manganese aluminum (Pm-3m) (ε_biax = +0.8% in the (001) plane) was studied in PBEsol, where its volume per atom equals 12.4 Å^3/atom.
Co2Pd2Ni3 (R3m) was studied in PBEsol, where its magnetic moment equals 0.84 Bohr magnetons per atom.
Within MACE-MPA-0 (machine-learned potential), CSi7 (P-4m2) (+1.5% uniaxial strain along [110]) is found to have an energy difference ΔE with respect to the unstrained lattice of 0.820 meV/atom and an applied uniaxial stress (σ > 0 for tension) of 1.010 GPa.
VPt7 (Fm-3m) (under 8 GPa) was studied in r2SCAN, where its volume per atom equals 14.7 Å^3/atom.
CoNi5O8 (F-43m) (+1% biaxial strain in the (111) plane) was studied in PBEsol (remark: doubtful), where its density of states within about 0.4 eV of the Fermi energy equals 0.478 states/eV per atom, its DOS spin polarization near EF equals -77.26 %, its highest spin magnetic moment among all atomic sites equals 2.252 μB, its energy difference ΔE with respect to the unstrained lattice equals 1.629 meV/atom and its direction-averaged in-plane stress σip (positive for tension) equals 3.022 GPa.
Within PBEsol, CoPd2 (Immm) (ε_biax = +0.75% in the (001) plane) is found to have a density of states within about 0.2 eV of the Fermi energy of 0.961 states/eV per atom, a Fermi velocity averaged over the Fermi surface of 3.269 10⁵ m/s, a DOS spin polarization near EF of -71.59 %, a highest spin magnetic moment among all atomic sites of 2.023 μB, an E_MAE (easy axis > 0) of 0.031 meV/atom and a K_MCA (> 0 for an easy axis) of 0.370 MJ/m³.
BaSrGa4O8 (P1) was studied in LDA (remark: doubtful: it includes the strain energy of another functional's geometry), where its ΔEf equals -2.53 eV per atom.
Within HSE06, MnZnB (Cmmm) (remark: doubtful: it relaxed to a cell whose proportions differ from the given one's by over 8%) is found to have a magnetic moment of 1.11 Bohr magnetons per atom.
Within AM05, Mn2FeNi2CoAl2 (P-4m2) (remark: doubtful: it includes the strain energy of another functional's geometry) is found to have a ΔEf of -0.31 eV per atom.
HfNb2Si3Ge3 (C2) was studied in SevenNet-l3i5 (machine-learned potential), where its ΔEf equals -0.45 eV per atom.
Ga3Te2Se2 (C2/m) was studied in PET-OMat-S (machine-learned potential) (remark: without LO-TO splitting), where its top zone-centre optical mode equals 181 cm^-1.
Within MACE-MPA-0 (machine-learned potential), CoNiAgCu (Pmm2) (-1% uniaxial deformation along [001]) is found to have an energy difference ΔE with respect to the unstrained lattice of 0.637 meV/atom and an applied uniaxial stress (σ > 0 for tension) of -1.575 GPa.
Within SevenNet-0 (machine-learned potential), Hf3Co2Ni3 (P-62m) (remark: doubtful: it relaxed to a cell whose proportions differ from the given one's by over 8%) is found to have a volume per atom of 14.8 Å^3/atom.
Within evGW0@r2SCAN, ordered SnTe0.25S1.75 (P3m1) (ε_biax = +3% in the (0001) plane) is found to have a theoretical minimum vertical band gap of 1.860 eV.
rock-salt mercury selenide (under 3 GPa) was studied in PBEsol, where its density of states within about 0.2 eV of the Fermi energy equals 0.477 states/eV per atom and its Fermi velocity averaged over the Fermi surface equals 7.187 10⁵ m/s.
La2OS2 (P4/nmm) was studied in HSE06+D3(BJ), where its ΔEf equals -2.92 eV per atom.